Computed values

- ordered Hf0.5Zr0.5O2 (Pc, #7), Al atom occupying a Hf lattice site adjacent to an Al atom occupying a Hf lattice site, polar orthorhombic, layer-by-layer Hf/Zr ordering on (001), defect charge -2: DFT-r2SCAN (remark: such values missed their lab check) initial-state O 1s core-level binding energy shift relative to the pristine crystal for an atom 2.8 Å from the defect center (higher value of 2 inequivalent site types at that distance) -0.36 eV, defect-induced change in the 1s binding energy of one oxygen atom 2.9 Å from the center of the defect (initial-state model, relative to the perfect crystal) -0.53 eV, defect-induced change in the 1s binding energy of one oxygen atom 3.2 Å from the center of the defect (initial-state model, relative to the perfect crystal) -0.45 eV, defect-induced change in the 1s binding energy of one oxygen atom 3.5 Å from the center of the defect (initial-state model, relative to the perfect crystal) -0.24 eV, initial-state O 1s core-level binding-energy shift relative to the perfect crystal (single atom 3.7 Å from the defect center, lower value of the 2 inequivalent sites at that distance) -0.94 eV, oxygen 1s initial-state chemical shift in binding energy, referenced to the perfect lattice and averaged over the 2 atoms in the higher-valued of 2 distinct sets lying 3.7 Å from the centre of the defect -0.47 eV
- low quartz (SiO2), Te atom occupying an O lattice site, charge state 0: DFT-r2SCAN (remark: such values missed their lab check) defect-induced change in the 1s binding energy of one oxygen atom 3.4 Å from the center of the defect (initial-state model, relative to the perfect crystal) 0.00 eV, defect-induced change in the 1s binding energy of one oxygen atom 3.5 Å from the center of the defect (initial-state model, relative to the perfect crystal) 0.19 eV, defect-induced change in the 1s binding energy of one oxygen atom 3.8 Å from the center of the defect (initial-state model, relative to the perfect crystal) 0.19 eV, defect-induced change in the 1s binding energy of one oxygen atom 4.9 Å from the center of the defect (initial-state model, relative to the perfect crystal) -0.16 eV, defect-induced change in the 1s binding energy of one oxygen atom 5.4 Å from the center of the defect (initial-state model, relative to the perfect crystal) -0.13 eV
- monoclinic HfO2, Cd atom occupying a Hf lattice site, charge state -2: DFT-r2SCAN (remark: such values missed their lab check) defect-induced change in the 1s binding energy of one oxygen atom 3.6 Å from the center of the defect (initial-state model, relative to the perfect crystal) -0.42 eV
- m-ZrO2, Be atom occupying a Zr lattice site, charge state -2: DFT-r2SCAN (remark: such values missed their lab check) defect-induced change in the 1s binding energy of one oxygen atom 3.4 Å from the center of the defect (initial-state model, relative to the perfect crystal) -0.27 eV